Computed values

## pristine rhodium (111) substrate, O atom (in CO; bonded to C; one of 2 alike) of reacted W(CO)6 (split into C4O4W (on Rh) and 2 × CO (on Rh)), coverage 1.01 per nm²
r2SCAN ΔSCF on r2SCAN+rVV10 geometries results
remark: its lab check passed, but had no case like this; other products may be lower
E_B(O 1s) (E_F = 0, calibrated to one experimental line): 530.30 eV

## amorphous SiO2 with 4.1 OH per nm², reaction Ru(acac)2(CO)2 → Ru(acac)2(CO)* + CO (Ru(acac)2(CO)2 = bis(acetylacetonato)dicarbonylruthenium), 1.45 nm² cell
r2SCAN+rVV10 results
remark: one patch of a glass that a learned potential made; the slab has a lower form
Ru-O distance of the bond formed in the reaction, in the product geometry: 2.15 Å

## W/o-Hf₀.₅Zr₀.₅O₂/W stack in short circuit ((001)-oriented Pca2_1 film, (110)-oriented metal), 8 cation planes thick, ordered alloy, bcc W strained to fit the film, abrupt single-domain model, polarization counted from cubic fluorite, with 1/2 O removed and 1/2 F added for each outermost cation at its top interface, polarized toward the top interface, planes counted from the interface that the polarization points away from
r2SCAN+rVV10 results
remark: not checked against measurements
average Bader charge of the cations in cation plane 1: 2.45 e
average Bader charge of the cations in cation plane 2: 2.67 e
average Bader charge of the cations in cation plane 3: 2.67 e
average Bader charge of the cations in cation plane 4: 2.67 e
average Bader charge of the cations in cation plane 5: 2.67 e
average Bader charge of the cations in cation plane 6: 2.67 e

## atomic O adsorbed on hydroxylated anatase TiO2(001), with 4.7 terminal OH per nm², coverage 0.78 per nm²
RPBE-D3//r2SCAN+rVV10 results
remark: not checked against measurements; the real surface's reconstruction is left out; a bond of the surface opens
adsorption energy E_ads (negative = exothermic): -1.86 eV
E(adsorbate/surface) − E(surface) − ½E(O₂): 1.04 eV

## a-Al₂O₃, reaction Al-O + H2O → Al-OH + H-O of one molecule with one Al-O bond, at one 1.72 Å bond picked for a low transition state, with the attacked Al bonded to 4 O, and the leaving O to 3 Al at angles of 127° and 148° to the bond, with the molecule beside it, before it reacts
r2SCAN+rVV10 results
remark: a learned potential made the glass; other bonds change too
Bader charge on Al at the site of attack: 2.48 e
QTAIM charge of the leaving O atom: -1.61 e
q_Bader(O of the molecule): -1.43 e
transferred-H Bader charge: 0.66 e

## a-BN (sp²), one H2 molecule, at one cell's lowest site, centred 2.99 Å from the nearest atom of the undisturbed glass, closest contact H to N 2.99 Å, at rest
r2SCAN+rVV10 results
remark: the glass is a bond-switching model; for the intact gas, which may also react with the glass
molecular Bader charge: -0.01 e
molecular bond length: 0.748 Å
largest atomic displacement u_max (glass atoms only): 0.01 Å
glass-network distortion energy ΔE_dist: 0.00 eV

## H-passivated GaN(0001), reaction CH3(g) + H* → CH4(g) (abstraction by a radical) at a surface Ga atom, H on three top atoms in four, 1.05 nm² cell
transition-state theory on rev-vdW-DF2//r2SCAN+rVV10 results
remark: r2SCAN+rVV10 missed its lab check on barriers
log rate (base 10, s⁻¹ per free site) with the gas at 1 Torr as the initial state, at 700 °C: 3.5
log rate (base 10, s⁻¹ per free site) with the gas at 1 Torr as the initial state, at 900 °C: 3.5
log rate (base 10, s⁻¹ per free site) with the gas at 1 Torr as the initial state, at 1100 °C: 3.5
log10 k (s⁻¹) for barrier crossing from the adsorbed state, 700 °C: 9.3
log10 k (s⁻¹) for barrier crossing from the adsorbed state, 900 °C: 10.0
log10 k (s⁻¹) for barrier crossing from the adsorbed state, 1100 °C: 10.4

## adsorbed HI + adsorbed F → adsorbed HF + adsorbed I over Ru(0001)
harmonic transition-state theory on r2SCAN+rVV10//rev-vdW-DF2 results
remark: the same calculation in rev-vdW-DF2 missed its lab check on barriers; a lower minimum lies just before the saddle
log₁₀(k_1/s⁻¹), forward step, per site with θ = 1 for each adsorbed reactant, T = 200 °C: 13.0
log₁₀(k_1/s⁻¹), forward step, per site with θ = 1 for each adsorbed reactant, T = 300 °C: 13.1
log₁₀(k_1/s⁻¹), forward step, per site with θ = 1 for each adsorbed reactant, T = 400 °C: 13.1

## hydroxylated m-HfO₂(1̄11) slab with 2.3 singly coordinated and 2.3 bridge-bonded OH groups per nm² of surface, surface Hf atom (bonded to 6 O, and to Br of the adsorbate; 1.8 Å below the adsorbate-free surface's top heavy atom; one of 3 alike) beside reacted HfBr4 (split into Br3Hf (on Hf and O) and Br (on Hf)), coverage 0.76 per nm²
r2SCAN on r2SCAN+rVV10 geometries results
remark: other products may be lower
ground-state Bader charge of Hf: 2.62 e
q_Bader(Hf) with the core hole (hole charge included): 2.74 e
range of initial-state Hf 4f7/2 core-level shifts among like atoms (max − min): 0.21 eV

## one added water molecule (whole or as two hydroxyls) in amorphous Ga-Zn oxide (Ga:Zn = 1:1), at a site beside a void where it rests at charge 0 as two hydroxyls, with O bonded to Ga at 1.85 Å, Zn at 1.99 Å, Zn at 2.49 Å, and O bonded to Ga at 1.98 Å, Zn at 2.01 Å, Zn at 2.09 Å, Fermi level at the conduction band minimum, against water vapour
r2SCAN meta-GGA results
remark: a learned potential made the glass; not checked against measurements, and a related check on crystals missed; without dispersion; one site in one model; includes a lasting rearrangement of the glass
formation energy at charge 0: -1.02 eV

## initially bare wurtzite ZnO(10-10), after adsorbing 0.7 HF per nm², 1.34 nm² cell
HSE06//r2SCAN+rVV10 results
slab VBM vs. vacuum: -6.78 eV
vacuum-aligned CBM energy of the slab: -4.22 eV

## bare C54-TiSi2(001), surface Ti atom (bonded to 8 Si, and to Cl of the adsorbate; 0.1 Å above the adsorbate-free surface's top heavy atom) beside reacted MoO2Cl2 (split into ClMoO2 (on Si and Ti) and Cl (on Ti)), coverage 0.64 per nm²
RPBE ΔSCF on r2SCAN+rVV10 geometries results
remark: its lab check passed, but had no case like this; the thin slab distorts; the surface is metastable, as it has a lower form; other products may be lower
Ti 2p3/2 chemical shift referenced to the substrate's own Ti 2p3/2 line: 0.87 eV

## diamond cubic Si (Fd-3m), interstitial As, charge +1, no free-carrier scattering, 1e20 defects/cm³
r2SCAN + T-matrix and Boltzmann transport results
remark: this method missed its lab check on dopants that give free carriers
average phonon-defect scattering rate at 1 THz: 0.66 ns⁻¹
average phonon-defect scattering rate at 1.5 THz: 5.5 ns⁻¹
average phonon-defect scattering rate at 2 THz: 150 ns⁻¹
average phonon-defect scattering rate at 3 THz: 280 ns⁻¹
average phonon-defect scattering rate at 4 THz: 190 ns⁻¹
average phonon-defect scattering rate at 6 THz: 160 ns⁻¹

## monoclinic zirconium oxide, interstitial Si atom
r2SCAN with HSE06 band edges results
remark: a lower state may be missing; the host's gap may be too narrow
(+2/0) defect level above the top of the valence band: 4.42 eV
(+2/0) defect level below the bottom of the conduction band: 0.79 eV

## the gas-phase reaction BH2(NHMe) → BH + MeNH2
CCSD(T)//PBE0-D3(BJ) results
remark: not checked against measurements
reaction enthalpy change, ΔH_rxn (298 K): 487.3 kJ/mol

## O-vacancy defect near the interface of an amorphous SiO₂ film on amorphous InGaZnO₄, 1.2 Å into the amorphous InGaZnO4 from interface 2, total charge +1, reaction: H in the O vacancy → the vacancy + H on a nearby anion
HSE06 + transition-state theory with a kT/h prefactor results
remark: one path at one site in one model; the products have a lower arrangement; not checked against measurements
log10 k_r (s⁻¹, ZPE-corrected, T = 125 °C): 3.4
log10 k_r (s⁻¹, ZPE-corrected, T = 400 °C): 7.5

## Cu₂O(100) with 5.6 bridging OH/nm² (model of native copper oxide), reaction RuCpEt(CO)2 → C9H9O2Ru* + H* (by C-H scission; RuCpEt(CO)2 = dicarbonyl(cyclopentadienyl)(ethyl)ruthenium), 1.43 nm² cell, gas at 10 Pa
transition-state theory on rev-vdW-DF2//r2SCAN+rVV10 results
remark: this method missed its lab check on sticking probabilities; a by-product's leaving isn't counted; the product can fall back, so it assumes a further step that takes 1 s; with estimated vibrations
log10 of the site-normalized net reaction rate in s⁻¹ at 150 °C, with competing channels neglected: -9.3
log10 of the site-normalized net reaction rate in s⁻¹ at 250 °C, with competing channels neglected: -8.5
log10 of the site-normalized net reaction rate in s⁻¹ at 350 °C, with competing channels neglected: -9.3
log10 of the site-normalized net reaction rate in s⁻¹ at 450 °C, with competing channels neglected: -9.9

## Si2ON2 (Cmc21), Co on Si's site
r2SCAN meta-GGA results
m_loc(Co), q = -2, PAW-sphere projection: 2.53 Bohr magnetons

## Ni₁₂K₂As₇ (P6̄, #174), r2SCAN structure
HSE06 hybrid DFT results
ballistic-limit conductance per cross-sectional area, current crossing the (0001) plane: 0.560 ×10¹⁵ S/m²
ballistic-limit conductance per cross-sectional area, current crossing the (101̄0) plane: 0.221 ×10¹⁵ S/m²
ballistic-limit conductance per cross-sectional area, current crossing the (112̄0) plane: 0.219 ×10¹⁵ S/m²
ballistic-limit conductance per cross-sectional area, current crossing the (101̄1) plane: 0.514 ×10¹⁵ S/m²

## oxygen interstitial in melt-quenched amorphous InGaZnO₄ (270 K/ps), at a site where it rests at charge 0 as a peroxide ion, with O bonded to Zn at 2.02 Å, Ga at 2.06 Å, and O bonded to Ga at 1.98 Å, Zn at 2.03 Å
HSE06 hybrid DFT results
remark: a learned potential made the glass; not checked against measurements, and a related check on crystals missed; a single hole may be bound too weakly; one site in one model; includes a lasting rearrangement of the glass
(0/-1) defect level below the bottom of the conduction band: 1.09 eV
(-1/-2) defect level below the bottom of the conduction band: 1.34 eV
acceptor ionization energy (0/-1): 1.55 eV
(-1/-2) defect level above the top of the valence band: 1.29 eV

## first transition structure in the reaction where the H₂F₃⁻ anion cleaves the Si–N bond of SiF₃–NHSiH₃ (a molecular model of silicon nitride) in water, 3 further explicit waters, etchant at 1 mol/L, associative path; at this point: Si-F forms and H transfer
B3LYP-D4/C-PCM results
distance between the central Si and the leaving N: 1.672 Å
modulus of the imaginary frequency ω_i: 92 cm^-1
length of the forming Si–F bond: 2.509 Å
attack angle relative to the bond to the leaving group: 79 deg

## the aqueous oxidation of the Si-Si bond of Si(OH)3-SiH3 (a cluster model of silicon) by H2O2, no further explicit waters, etchant at 1 mol/L, multistep oxidation
DLPNO-CCSD(T)/CBS//B3LYP-D4 plus ωB97M-V/SMD solvation results
remark: this method missed its lab check
Gibbs free energy of association of the separated reactants into the reactant complex at 25 °C: 21.0 kJ/mol
ΔG at 25 °C from the separated reactants to the first transition state (Si–O bond formation with hydrogen transfer): 131.2 kJ/mol
free energy ΔG of the reaction intermediate referenced to infinitely separated reactants (adduct, 25 °C): 79.6 kJ/mol
Gibbs free energy of TS2 (Si–O formation, Si–Si and O–O cleavage, H transfer) relative to the separated reactants at 25 °C: 95.3 kJ/mol
ΔG_PC relative to isolated reactants (T = 25 °C): -547.7 kJ/mol

## conversion of HBr + Mo(O)₂(OH)(OMo(O)₂(OH)) to Mo(O)₂Br(OH) + Mo(O)₂(OH)₂ in water, undissociated molecules at 1 mol/L in pure water, no explicit solvent
ωB97M-V/SMD//B3LYP-D4 results
remark: checked against only a few measurements
Gibbs free energy of reaction at 25 °C: -14.4 kJ/mol
Δ_rE (electronic): -13.6 kJ/mol

## amorphous In-Zn-O with In:Zn = 5:1, Zn atom (neighbours O at 1.84, 1.88 and 1.97 Å; nearest metal In at 3.20 Å; 3.71 Å from the defect) at interstitial H (charge +1; as a hydroxyl; nearest metals In at 2.4 Å, In at 2.5 Å, In at 2.6 Å, In at 2.8 Å and In at 3.3 Å)
r2SCAN meta-GGA results
remark: such values missed their lab check; a learned potential made the glass
⁶⁷Zn quadrupole coupling C_Q (eQV_zz/h): 55.4 MHz
electric-field-gradient (EFG) asymmetry η: 0.39

## gaseous RhOF2⁺, singlet, cation of: difluorooxorhodium
ωB97X-D3(BJ) results
remark: a ground state's spin is unsure
ZPE: 0.199 eV

## gaseous GaHEt, name: ethylhydridogallium
ωB97M-V//ωB97X-D3(BJ) results
remark: not checked against measurements
vertical ionization energy: 7.27 eV
adiabatic IP: 6.29 eV
vertical electron affinity: 0.63 eV
electron affinity E(optimized neutral) − E(optimized anion): 1.08 eV
vertical detachment energy of the anion: 1.38 eV

## reaction [YF(H₂O)₇]²⁺(aq) + F⁻(aq) ⇌ [YF₂(H₂O)₆]⁺(aq) + H₂O
ωB97M-V/SMD//B3LYP-D4 with 12 explicit outer waters results
remark: this method missed its lab check; the method's mean absolute error on like measurements is 1.8 log units
log K for binding at 25 °C: 2.9
standard free energy of reaction (ΔG°_r, 25 °C): -16.6 kJ/mol

## proton-coupled electron transfer [Co(OH)₂(H₂O)₄]⁺ + e⁻ + H⁺ → [Co(OH)(H₂O)₅]⁺ in water
PBE0-D3(BJ)/SMD//B3LYP-D4 with no outer waters results
remark: the same calculation in ωB97M-V/SMD missed its lab check; the method's mean absolute error on like measurements is 0.38 V
E° vs SHE: 2.06 V

## gas-phase dissociative electron attachment e⁻ + MoO2(NMe2)2 → MoO(NMe2)2⁻ + O
ωB97M-V//ωB97X-D3(BJ) results
remark: not checked against measurements
reaction threshold energy from thermochemistry at 0 K: 5.74 eV

## RuAl (CsCl prototype), Σ3 (112)[11̄0] symmetric tilt grain boundary, Ta on Al site, one solute atom per 0.87 nm²
RPBE results
remark: not checked against measurements
min E_seg vs. substitutional solute in bulk RuAl (E_seg < 0: segregation favored): -0.15 eV

## non-crystalline RuO₂ skin on Ru(0001) carrying 3.8 OH groups per nm² (native oxide of ruthenium, modelled), reaction O-H* + RuO4 → O* and (RuO4·H)*, 1.57 nm² cell, gas at 10 Pa
transition-state theory on optB88-vdW//r2SCAN+rVV10 results
remark: r2SCAN+rVV10 missed its lab check on sticking probabilities; a structure isn't fully relaxed; includes a rearrangement of the surface; its electronic state is in doubt; one patch of a glass that a learned potential made; other bonds change too; the product can fall back, so it assumes a further step that takes 1 s; with estimated vibrations
log10 of the site-normalized net reaction rate in s⁻¹ at 150 °C, with competing channels neglected: -10.0
log10 of the site-normalized net reaction rate in s⁻¹ at 250 °C, with competing channels neglected: -8.2
log10 of the site-normalized net reaction rate in s⁻¹ at 350 °C, with competing channels neglected: -7.2
log10 of the site-normalized net reaction rate in s⁻¹ at 450 °C, with competing channels neglected: -7.9

## N_O-H complex near the amorphous Al₂O₃/bixbyite In₂O₃(001) interface, 7.2 Å into the bixbyite In2O3 from interface 1
r2SCAN meta-GGA results
remark: one site in one model; this method missed its lab check
equilibrium N-H bond length, charge state 0: 1.024 Å
harmonic N-H stretch wavenumber, charge state 0: 3362 cm^-1
anharmonic N–H stretch-mode frequency at charge state 0: 3199 cm^-1
N-D stretch frequency in the harmonic approximation, charge state 0: 2456 cm^-1
anharmonic ν(N-D), q = 0: 2369 cm^-1